Simulation summary

PBEsol run on MgSc2Zn (space group P4/mmm), neutral Zn-on-Sc antisite, 32-atom cell, from the pure elements finished: formation energy = 0.51 eV
MACE-MPA-0 (machine-learned potential) run on monoclinic Ge₇S₃Se₂Te₂ (space group Cm, no. 8), neutral antisite Se on the Ge sublattice (site 5 of 7), 42-site supercell, all Δμ = 0 relative to the elemental phases finished: formation energy = 0.14 eV
r2SCAN+rVV10 run on Pt5Se9Te (space group P1), neutral Se vacancy (site 2 of 9), 30-atom cell, from the pure elements finished: formation energy = 2.07 eV
vdW-DF2 run on hexagonal N₅Nb₄V (space group P-6m2, no. 187), neutral N vacancy (site 1 of 3), 40-site supercell, all Δμ = 0 relative to the elemental phases (remark: doubtful: it includes the strain energy of another functional's geometry) finished: formation energy = 3.93 eV
r2SCAN run on Ti3MoC4 (space group R-3m), neutral Ti-on-Mo antisite, 32-atom cell, from the pure elements finished: formation energy = -2.15 eV
r2SCAN run on monoclinic Ga₈N₃P₃Sb₂ (space group Pm, no. 6), neutral interstitial N, 32-site supercell, all Δμ = 0 relative to the elemental phases (remark: doubtful: it includes the strain energy of another functional's geometry) finished: formation energy = 1.24 eV
r2SCAN+D3(BJ) run on LiH3N3C3O3Cl (space group R3m), neutral H vacancy, 28-atom cell, from the pure elements (remark: doubtful: it relaxed to a cell whose proportions differ from the given one's by over 8%) finished: formation energy = 2.94 eV
LDA run on ScMn4Al8 (space group I4/mmm), neutral Al-on-Mn antisite, 26-atom cell, from the pure elements (remark: doubtful: it includes the strain energy of another functional's geometry) finished: formation energy = 0.11 eV
HSE06 run on tetragonal AlPt₉Ta₂ (space group P4/mmm, no. 123), neutral Ta vacancy, 24-site supercell, all Δμ = 0 relative to the elemental phases (remark: doubtful: it includes the strain energy of another functional's geometry) finished: formation energy = 2.20 eV
BEEF-vdW run on BaCuZn2 (space group R-3m), neutral C interstitial, 32-atom cell, from the pure elements (remark: doubtful: it includes the strain energy of another functional's geometry) finished: formation energy = 2.04 eV
PET-MAD-S 1.6 (machine-learned potential) run on orthorhombic K₂PdS₂ (space group Cmc2₁, no. 36), neutral interstitial Pd, 30-site supercell, all Δμ = 0 relative to the elemental phases finished: formation energy = 1.13 eV
r2SCAN run on trigonal PtSeTe (space group P3m1, no. 156), neutral antisite Te on the Pt sublattice (site 5 of 5), 45-site supercell, all Δμ = 0 relative to the elemental phases (remark: doubtful: it includes the strain energy of another functional's geometry) finished: formation energy = 2.01 eV
r2SCAN run on monoclinic Hf₂S₅Se₃Sn₂ (space group Pm, no. 6), neutral Se vacancy (site 1 of 3), 24-site supercell, all Δμ = 0 relative to the elemental phases (remark: doubtful: it includes the strain energy of another functional's geometry) finished: formation energy = 1.62 eV
SCAN+rVV10 run on orthorhombic Pb₃SSe₃Sn (space group Amm2, no. 38), neutral antisite S on the Sn sublattice, 32-site supercell, all Δμ = 0 relative to the elemental phases (remark: doubtful: it includes the strain energy of another functional's geometry) finished: formation energy = 1.94 eV
PBEsol run on LaZrN2 (space group R-3m), neutral N interstitial, 28-atom cell, from the pure elements finished: formation energy = 1.90 eV
MACE-MPA-0 (machine-learned potential) run on Mg2CdZn3S6 (space group Cm), neutral S vacancy (next to 3 Mg and 1 Zn), 48-atom cell, from the pure elements finished: formation energy = 4.25 eV
BLYP run on rhombohedral Cu₃Mn₃Se₈ (space group R-3m, no. 166), neutral antisite Mn on the Cu sublattice (4-fold site), 28-site supercell, all Δμ = 0 relative to the elemental phases (remark: doubtful: it includes the strain energy of another functional's geometry) finished: formation energy = -0.33 eV
MACE-MPA-0 (machine-learned potential) run on SrAg5Se4 (space group Immm), neutral Ag vacancy (4-fold site), 30-atom cell, from the pure elements finished: formation energy = 0.87 eV
r2SCAN+SOC run on cubic Ir₇Zn (space group Fm-3m, no. 225), neutral Ir vacancy (next to 12 Ir), in the zinc-rich limit, using a cell of 32 atoms (remark: doubtful) finished: formation energy = 2.66 eV
HSE06 run on orthorhombic BaO₈Si₂U (space group Cmcm, no. 63), neutral interstitial O, 24-site supercell, all Δμ = 0 relative to the elemental phases (remark: doubtful: it includes the strain energy of another functional's geometry) finished: formation energy = 3.79 eV
PET-MAD-S 1.6 (machine-learned potential) run on rhombohedral Ag₂Mg₄PdSn (space group R-3m, no. 166), neutral Mg vacancy (14-fold site), 32-site supercell, all Δμ = 0 relative to the elemental phases finished: formation energy = 1.13 eV
PBEsol run on ScHfZr2 (space group P4/mmm), neutral Zr-on-Hf antisite, 32-atom cell, from the pure elements finished: formation energy = -0.08 eV
HSE06 run on monoclinic Cu₃Pt₂ (space group Pm, no. 6), neutral antisite Cu on the Pt sublattice (site 1 of 4), in the copper-rich limit, using a cell of 30 atoms (remark: doubtful: it includes the strain energy of another functional's geometry) finished: formation energy = -0.35 eV
LDA run on triclinic Ge₆Sn (space group P-1, no. 2), neutral Ge vacancy (site 4 of 6), in the germanium-rich limit, using a cell of 28 atoms (remark: doubtful: a label or description may not fit the structure that was computed) finished: formation energy = 1.68 eV